Computed values

Q: What does r2SCAN on r2SCAN+rVV10 geometries give for a surface O atom (bonded to Si, and to Hf of the adsorbate; 0.1 Å below the adsorbate-free surface's top heavy atom) beside the adsorbed product of the step O-H* + O-Hf(OMe)3* → (O)2Hf(OMe)2* + MeOH (earlier: Hf(OMe)4 monomer binds at O-H and loses OMe as MeOH) on OH-terminated amorphous SiO2 (4.1 OH nm⁻²) (surface coverage 0.69 nm⁻²) (remark: one small patch, and a learned potential made the glass; the surface is metastable, as it has a lower form; the product may have lower forms)?
A: The Bader charge of O (ground state) is -1.46 e and the Bader charge of O (with the core hole, counting its charge) is -0.82 e.